Calculated properties

crystal	space group	functional	largest atom-resolved magnetic moment [μ_B]	net magnetization [T]	absolute spin polarisation at the Fermi level [%]	E(lowest non-FM order) − E(FM) [meV per magnetic atom]
orthorhombic GdRhIn<sub>2</sub>	Cmcm, No. 63	r2SCAN	7.10	0.99	16	15
hexagonal V<sub>4</sub>PdP<sub>5</sub>	P6<sub>3</sub>/mmc, No. 194	r2SCAN	1.19	0.00	0.0	-52.9